{"compound": "VO(S2O7)(SO4)", "space_group": "P-1", "system": "(001) surface, ending in O over 2 O", "method": "r2SCAN+rVV10", "remark": "The electron affinity lies outside the usual range, so it may be wrong", "γ_surf [J/m^2]": 0.1}
{"compound": "YSc₂Mg₆(0001) surface", "space_group": "No. 191", "system": "outermost layer YSc₂, subsurface 6 Mg", "method": "DFT (r2SCAN)", "vacuum work function [eV]": 2.7}
{"compound": "L12 NbRh₃", "method": "DFT (r2SCAN)", "shortest Nb–Rh bond length [Å]": 2.73}
{"compound": "SrBi₆O₄(PO₄)₄", "space_group": "No. 2", "system": "Cl substituting for O, site 2i at 0.32 0.91 0.9, in the growth that favours it most", "method": "r2SCAN with HSE06 band edges", "formation energy (charge +1, Fermi level at VBM) [eV]": -1.05, "formation energy (charge 0, Fermi level at VBM) [eV]": 2.74, "formation energy (charge -1, Fermi level at VBM) [eV]": 7.18}